Computed values

Within ωB97X-D3(BJ), gaseous IrO3 (name: iridium trioxide) is found to have a shortest central atom–ligand distance d(Ir–O) of 1.677 Å, a longest Ir–O distance from the central atom to a ligand of 1.710 Å, a smallest O–Ir–O bond angle of 111 ° and a max. bond angle O-Ir-O of 125 °.
Within r²SCAN, aluminum at the coincidence-lattice interface of molybdenum (110) with the titanium-terminated (111) face of TiN (on the highest-compression Mo site, 1 solute per 0.98 nm², 14:13 surface-cell ratio, 0.8° in-plane rotation, TiN under 0.2% and -2.7% strain) (remark: not checked against measurements; an idealized interface, with no sites tried inside the TiN) is found to have a solute binding energy relative to a substitutional site in bulk Mo, negative if bound of 0.21 eV.